Simulation summary

Task: estimate the DFT-PBE result for the (110) surface of L10 NiCu [P4/mmm] (7.0 Å film) (remark: doubtful: it includes the strain energy of another functional's geometry).
Answer: surface energy σ 1.86 J/m2

Q: What does DFT-PBEsol give for a neutral Se vacancy (3-fold site) in a sheet of Sb4SSe2Te3 (20-atom cell) (remark: doubtful)?
A: The ionization energy is 4.33 eV.

Task: estimate the HSE06@PBE result for SiCO4 [C2221].
Answer: calculated E_gap 8.61 eV

Task: estimate the revTPSS result for a sheet of BN [#187] (1 layer).
Answer: CBM depth below vacuum 0.95 eV
In experiments on BN (cubic, F-43m), the electron affinity is -0.3 eV.

Task: estimate the PET-OMAD-S (machine-learned potential) result for a sulfur substitutional on antimony (SSb) (next to 1 Cd and 3 Sn) in CdSnSb2 [#160] (1 in 14).
Answer: substitution energy E_sub -0.07 eV

Q: What does DFT (LDA) give for an antimony substitutional on sulfur (SbS) (site 1 of 3) in Zr2S3Te [#156] (under +3% of biaxial strain in the (0001) plane (on the ordered crystal's own axes), 1 in 12) (remark: doubtful: the average over energy may be far from the value at the Fermi level itself, and can even change the other way)?
A: The density of electronic states g(E) within roughly 0.4 eV on either side of the Fermi level is 0.461 states/eV per atom.

Task: estimate the DFT-PBE result for the (11-20) surface plane of LiRh [#187] (6.6 Å film).
Answer: work function Φ 3.53 eV

Task: estimate the DFT-PBE result for Sn substituting for Al in Al2Cu [P-3m1] (under +2% of biaxial strain in the (0001) plane ({111} on the underlying cubic axes), 1 in 18).
Answer: density of electronic states g(E) within roughly 0.4 eV on either side of the Fermi level 0.284 states/eV per atom

Q: What does DFT-PBE give for the (001) surface plane of PdAu2 [#63] (4.1 Å film)?
A: The surface energy σ is 1.20 J/m2.

Task: estimate the DFT-PBEsol result for the (110) surface plane of ZnTe [#216] (19.7 Å film).
Answer: CBM depth below vacuum 3.85 eV
Measurements on ZnTe (zincblende, F-43m) find an electron affinity of 3.53 eV.

Task: estimate the DFT-PBE result for the (001) surface of HfTiO4 [P21/c] (5.2 Å film).
Answer: CBM depth below vacuum 3.77 eV

Task: estimate the AM05 result for the (010) surface of MoGeO4 [Cmmm] (10.1 Å film) (remark: not the ground state).
Answer: net spin moment 0.18 μB per atom

Task: estimate the AM05 result for a (100) film of WMoSi4 (about 8 Å thick ({001} on the underlying tetragonal axes), with Al for the outermost Si).
Answer: work function Φ 3.00 eV

Q: What does DFT-PBEsol give for a sulfur substitutional on nitrogen (SN) in TiTaCN [#160] (1 in 7)?
A: The density of electronic states g(E) within roughly 0.4 eV on either side of the Fermi level is 0.344 states/eV per atom.

Q: What does MACE-MPA-0 (machine-learned potential) give for CoPtSi2 [Pmc21]?
A: The average volume per atom is 13.4 Å³ per atom.

Task: estimate the HSE06@PBE result for the (10-10) surface plane of LuF3 [#164] (13.4 Å film).
Answer: CBM depth below vacuum 1.67 eV

Task: estimate the RPBE result for the neutral boron interstitial (B_i) in Mg3ZnIn2 [#189] (36-atom cell, from the pure elements) (remark: doubtful: it includes the strain energy of another functional's geometry).
Answer: E_form 1.83 eV

Q: What does PET-OMat-S+D3(BJ) (machine-learned potential) give for a sheet of In3GaSe3S [#6] (1 layer)?
A: The cleavage energy is 0.31 J/m2.

Q: What does HSEsol give for a (110) film of CdGeAs2 (about 8 Å thick (on the ordered crystal's own axes), with Bi for the outermost As)?
A: The calculated E_gap is 0.85 eV.

Task: estimate the DFT (r2SCAN) result for the (100) surface plane of MnP-type CrP (8.0 Å film).
Answer: net spin moment 0.75 μB per atom

Task: estimate the DFT-PBEsol result for the (100) surface of Zr3RhCu2 [Cmmm] (9.1 Å film).
Answer: work function Φ 3.78 eV

Task: estimate the PW91 result for MgY2Ge2 [P4/mbm].
Answer: density of electronic states g(E) within roughly 0.4 eV on either side of the Fermi level 0.317 states/eV per atom

Task: estimate the PBE0@PBE result for a sheet of PtO2 [#186] (1 layer).
Answer: calculated direct band gap 4.464 eV

Task: estimate the GFN1-xTB (tight binding) result for the neutral vacancy (VIr) in face-centered cubic Ir (36-atom cell, from the pure elements).
Answer: E_form -0.11 eV
When Ir (Fm-3m) is measured, the vacancy formation energy is 1.97 eV.

Q: What does optB88-vdW give for a (010) film of Pt2GeSi (about 12 Å thick (on the ordered crystal's own axes), with Pb for the outermost Ge)?
A: The calculated E_gap is 0.00 eV.

Q: What does vdW-DF-cx give for a bismuth substitutional on tin (BiSn) (next to 3 Ge and 1 Sn) in Sn3Ge2Si [#156] (1 in 12) (remark: doubtful: it includes the strain energy of another functional's geometry)?
A: The substitution energy E_sub is 0.80 eV.

Task: estimate the PET-MAD-S 1.6+D3(BJ) (machine-learned potential) result for the (100) surface plane of Ga2Al3As5 [#119] (4.1 Å film).
Answer: surface energy σ 0.76 J/m2

Q: What does SevenNet-0+D3(BJ) (machine-learned potential) give for YIn2Cu3O6 [#12]?
A: The modulus of rigidity (Hill average) is 21.28 GPa, the Hill-averaged Young's modulus is 60.46 GPa, the highest Γ-point phonon frequency of the simulation cell is 669.9 cm-1, the ΔE_mix vs. R-3m YCuO2 and R-3m InCuO2 is 16.13 meV atom⁻¹, the Poisson's ratio (Voigt–Reuss–Hill average) is 0.420 and the longitudinal sound velocity vl (polycrystalline) is 5.164 km s⁻¹.

Task: estimate the SevenNet-l3i5 (machine-learned potential) result for the (11-20) surface plane of Si2CGe [#160] (5.0 Å film).
Answer: surface energy σ 0.77 J/m2

Q: What does r2SCAN+rVV10 give for the (11-20) surface plane of Ga2NAs [#156] (5.4 Å film)?
A: The CBM depth below vacuum is 4.47 eV.

Q: What does DFT-PBEsol give for LaMnSi [P4/nmm]?
A: The net spin moment is 0.60 μB per atom.
Experiment gives it a saturation moment per atom of 0.08 μB (PbFCl type).

Q: What does DFT-PBEsol give for the (101) surface plane of rutile GeO2 [#136] (7.3 Å film)?
A: The CBM depth below vacuum is 5.05 eV.